We ran HSE06@PBE on a sheet of MoSe2 (+1% biaxial strain in its plane) and found that its ionisation energy is 5.43 eV.
We ran GGA-PBE on a nanosheet of tungsten ditelluride (ε_biax = -0.75% in plane) and found that its ionisation energy is 4.66 eV.
When a nanosheet of bismuth sulfide (cell parameters taken from Bi2Se3) is calculated with GGA-PBE, the ionisation energy is 6.55 eV.
We ran r²SCAN on a nanosheet of molybdenum disulfide (uniaxial strain of +1.5% parallel to the shortest primitive vector) and found that its ionisation energy is 6.05 eV.
We ran LDA on a nanosheet of gallium phosphide and found that its ionisation energy is 5.51 eV.
When a nanosheet of ordered Hf0.5Ti0.5O3 is calculated with GGA-PBEsol (remark: doubtful), the ionisation energy is 8.03 eV.
We ran optB88-vdW on a nanosheet of GeSSe (remark: doubtful) and found that its ionisation energy is 5.94 eV.
When a nanosheet of Sn2GeMgO4 (uniaxial strain of +0.8% parallel to the shortest primitive vector) is calculated with r²SCAN+rVV10 (remark: doubtful), the ionisation energy is 4.82 eV.
We ran revPBE on a sheet of WSe2 and found that its ionisation energy is 5.00 eV.
When a nanosheet of germanium diselenide is calculated with GGA-PBE, the ionisation energy is 4.93 eV.
We ran HSE06@PBE on a nanosheet of MgAu2SiS4 and found that its ionisation energy is 5.94 eV.
When a nanosheet of HfPtS2Se2 is calculated with GGA-PBEsol, the ionisation energy is 5.43 eV.
We ran PW91+SOC on a nanosheet of LaYGeI2 (ε_biax = +1.5% in plane) (remark: doubtful) and found that its ionisation energy is 4.85 eV.
We ran MS2 on a sheet of InGaS2 (+3% uniaxial strain in its plane, at right angles to a shortest lattice vector) (remark: doubtful) and found that its ionisation energy is 6.31 eV.
When a nanosheet of ordered W0.5Mo0.5Se2 (+2.4% in-plane uniaxial strain perpendicular to the shortest lattice vector) is calculated with GGA-PBE, the ionisation energy is 5.16 eV.
When a nanosheet of Zr2SnPtSe8 (cell parameters taken from Zr2SnPtS8) is calculated with HSE, the ionisation energy is 5.67 eV.
When a nanosheet of molybdenum trioxide (ε_biax = -1% in plane) is calculated with LDA, the ionisation energy is 8.72 eV.
When a nanosheet of SnMgO2 is calculated with r²SCAN (remark: doubtful), the ionisation energy is 3.67 eV.
When a sheet of Al2SeS is calculated with PBEsol+SOC, the ionisation energy is 6.05 eV.
We ran GGA-PBE on a nanosheet of BiSbTe3 and found that its ionisation energy is 5.19 eV.
When a nanosheet of SnBiSbTe4 is calculated with HSEsol (remark: doubtful), the ionisation energy is 5.37 eV.
When a nanosheet of BiSbSeTe2 (εyy = +3.2%, other strain components zero, y in-plane and ⊥ shortest lattice vector) is calculated with RPBE+D3 (remark: doubtful), the ionisation energy is 5.23 eV.
When a nanosheet of ordered SnS0.5Te0.5 (ε_biax = +4% in plane) is calculated with HSE06@PBE, the ionisation energy is 4.59 eV.
When a nanosheet of zirconium nitride bromide is calculated with HSE06@PBE, the ionisation energy is 6.98 eV.